Calculated properties

DFT (r2SCAN) gives H at the Σ5 (001) twist grain boundary in fcc Rh (interstitial, 1.38 solute atoms per nm²) a shortest H-Rh distance of 1.78 Å, a Bader charge of the H solute of -0.12 e and an expansion normal to the boundary, relative to the clean one of 0.02 Å.